Calculated properties

r²SCAN gives C1 Sc1 Ta1 (space group P3̄m1, No. 164) a volume per atom of 15.4 Å³ per atom.
HSE predicts that RaSrTi2O6 (space group I4mm) has a calculated minimum direct energy gap of 3.44 eV, a calculated band gap including spin-orbit coupling of 3.44 eV, a ρ of 6.53 g/cc and a formation energy with respect to competing phases of 32 meV per atom.
r2SCAN+rVV10, from the optical spectrum gives Hf1 N2 Ti2 (space group Immm, No. 71) a ħω_p (Drude) of 4.13 eV.
r²SCAN predicts that CuAu2AsSe4 (space group I-4) has a bandwidth of hyperbolic dispersion of 0.00 eV, a chroma of 10, a lightness index L* of 69, a redness (a*) of -8, a CIELAB b* of 6 and a smallest principal plasma frequency ħω_p of 1.77 eV.